Calculated properties

r2SCAN+rVV10 run on InAlSb2 [P-4m2] finished: theoretical Kane energy at the minimum direct band gap = 11.01 eV
DFT (r2SCAN) run on Li2SnSe3 [Cc] finished: theoretical Kane energy at the minimum direct band gap = 1.27 eV
DFT (r2SCAN) run on Sr2Ca2Bi2O [I4/mmm], gap: HSE06, wavelength: 248, thickness: 500 finished: theoretical Kane energy at the minimum direct band gap = 4.70 eV
DFT (r2SCAN) run on MgTa2O6 [Pbcn], gap: HSE06, wavelength: 800, thickness: 500 finished: theoretical Kane energy at the minimum direct band gap = 0.02 eV
DFT (r2SCAN) run on K5AsS4Br2 [Amm2] finished: theoretical Kane energy at the minimum direct band gap = 0.02 eV
DFT (r2SCAN) run on MgZnO2 [P3m1] finished: theoretical Kane energy at the minimum direct band gap = 3.32 eV
r2SCAN+rVV10 run on MgZn4Te5 [P3m1] finished: theoretical Kane energy at the minimum direct band gap = 5.20 eV
DFT (r2SCAN) run on Zn2NiTa2O8 [C2/c] finished: theoretical Kane energy at the minimum direct band gap = 0.03 eV
DFT (r2SCAN) run on CsMgH3 [R-3m] finished: theoretical Kane energy at the minimum direct band gap = 0.00 eV
r2SCAN+rVV10 run on BiTeCl [P6_3mc] finished: theoretical Kane energy at the minimum direct band gap = 0.81 eV, theoretical absorption onset offset E_onset − Eg = 0.40 eV
r2SCAN+rVV10 run on γ-In2Se3 finished: theoretical Kane energy at the minimum direct band gap = 1.75 eV